Computed values

Task: estimate the r²SCAN result for N on O's site in amorphous InGaZnO4 (at an O site originally bonded to Zn at 1.91 Å, In at 2.16 Å, In at 2.16 Å, In at 2.29 Å) (remark: a learned potential made the glass; not checked against measurements, and a related check on crystals missed; a single hole may be bound too weakly; one site in one model).
Answer: transition level ε(0/+) measured down from the CBM 1.26 eV, transition level ε(−/0) measured down from the CBM 0.72 eV, transition level ε(0/+) measured from the VBM 0.13 eV and transition level ε(−/0) measured from the VBM 0.67 eV